TiCo₂Ga (#225), +4.5% biaxial strain parallel to (001), zero out-of-plane strain | PBEsol | electronic DOS in a window of about ±0.2 eV centered on the Fermi energy: 0.485 states/eV per atom | average electron speed at the Fermi level: 2.717 10⁵ m/s | spin polarisation in the vicinity of the Fermi level: 72.46 % | maximum local spin moment: 0.623 Bohr magnetons | elastic strain energy: 59.99 meV atom⁻¹ | ⟨σ_∥⟩ (tension positive): 16.19 GPa
Si₃C (#156), at a pressure of 5 GPa | HSE06 | electronic DOS in a window of about ±0.2 eV centered on the Fermi energy: 0.169 states/eV per atom | average electron speed at the Fermi level: 5.211 10⁵ m/s
W5Ru3 (Pm) | LDA | electronic DOS in a window of about ±0.2 eV centered on the Fermi energy: 0.842 states/eV per atom
Sr₂RuRhFe₂Si₄ (#21) | HSE06 | electronic DOS in a window of about ±0.2 eV centered on the Fermi energy: 0.360 states/eV per atom
VAu3 (P4/nmm) | PBEsol | electronic DOS in a window of about ±0.2 eV centered on the Fermi energy: 0.735 states/eV per atom
Mo2Si3C5 (R3m), -1.5% uniaxial strain along [0001] | HISS | electronic DOS in a window of about ±0.2 eV centered on the Fermi energy: 0.211 states/eV per atom | elastic strain energy: 3.687 meV atom⁻¹ | uniaxial stress (tension positive): -7.103 GPa
MnCo₄Ga₃ (#166) | PBEsol+SOC | electronic DOS in a window of about ±0.2 eV centered on the Fermi energy: 0.537 states/eV per atom | maximum local spin moment: 3.017 Bohr magnetons | max. abs. orbital moment on a single atom: 0.016 Bohr magnetons
Sc₃Ir₂Ni (#65) | r2SCAN | electronic DOS in a window of about ±0.2 eV centered on the Fermi energy: 0.459 states/eV per atom | ħω_p (directional average): 4.841 eV | ρ × λ (directional average): 13.12 10⁻¹⁶ Ω m²
TiV₂Si₆ (#21) | HSE06 | electronic DOS in a window of about ±0.2 eV centered on the Fermi energy: 0.240 states/eV per atom
ε-FeSi-type NiSi, under uniaxial strain of -2.4% in the [111] direction | AM05 | electronic DOS in a window of about ±0.2 eV centered on the Fermi energy: 0.323 states/eV per atom | elastic strain energy: 4.262 meV atom⁻¹ | uniaxial stress (tension positive): -4.786 GPa
Nb₆InSn (#200), +2% axial strain along [001] at fixed cross-section | optB88-vdW | electronic DOS in a window of about ±0.2 eV centered on the Fermi energy: 1.492 states/eV per atom
VMnGa (I4mm), on the lattice of VMnAl | LDA | electronic DOS in a window of about ±0.2 eV centered on the Fermi energy: 1.088 states/eV per atom | average electron speed at the Fermi level: 1.992 10⁵ m/s